Calculated properties

Within optB88-vdW, monoclinic HfNb₄ (C2/m) is found to have a mean density of states in a window of roughly ±0.2 eV centred on EF of 1.478 states/eV per atom.

Ga3AlAs4 (R3m) was studied in PBE0, where its volume equals 22.9 Å3/atom.

Si5C3 (R3m) (-2% uniaxial strain along [0001]) was studied in HSE06, where its volume equals 12.2 Å3/atom.

Within GGA-PBEsol, tetragonal NaMgSb (P4/nmm) is found to have an E_form of -0.50 eV atom⁻¹.

Within r²SCAN, tetragonal Mg₂NbAg₃ (P4/mmm) is found to have a c-axis resistivity–mean free path product of 17.90 10⁻¹⁶ Ω m².

tetragonal Mg₅InAl (P4/mmm) was studied in optB86b-vdW, where its E_form equals 0.03 eV atom⁻¹.

Within SCAN, tetragonal SnSi₂ (I4₁/amd) is found to have an E_form of 0.17 eV atom⁻¹.

Within r2SCAN+SOC, tetragonal Gd₃ZrO (P-4m2) (uniaxial strain ε = -1.5% along [001]) is found to have a magnetic moment per atom of 0.00 μB per atom.

Within PET-MAD-S 1.6 (machine-learned potential), L12 ZrRh₃ (Pm-3m) (+3.6% (111) biaxial strain, out-of-plane dimension fixed) is found to have a minimum optical phonon frequency ω_min at the Γ point (imaginary modes negative) of 114.2 cm^-1.

Cs2CaMgSb2 (P-4m2) (on the lattice of Cs2CaMgBi2) was studied in WC, where its computed Eg (direct) equals 1.102 eV.

Within LDA, orthorhombic Ca₂Mg₂Au₄AlGa (C222) (ε_biax = -1.5% in the (010) plane) (remark: doubtful) is found to have a mean density of states in a window of roughly ±0.2 eV centred on EF of 0.416 states/eV per atom.

LaAuPb (P63mc) was studied in optPBE-vdW, where its volume equals 28.0 Å3/atom.

Within GGA-PBEsol, K2YO6Br (Fm-3m) is found to have a minimum optical phonon frequency ω_min at the Γ point (imaginary modes negative) of 125.4 cm^-1 and an extraordinary minus ordinary refractive index of 0.000.

monoclinic NaAlSnTe₂Se₂ (C2) was studied in SCAN, where its computed energy gap equals 1.85 eV.

orthorhombic ScTiIr₂ (Cmmm) was studied in rev-vdW-DF2, where its volume equals 15.6 Å3/atom.

Hf4InAl (P-6m2) was studied in PET-OMat-S (machine-learned potential), where its minimum optical phonon frequency ω_min at the Γ point (imaginary modes negative) equals 48.28 cm^-1.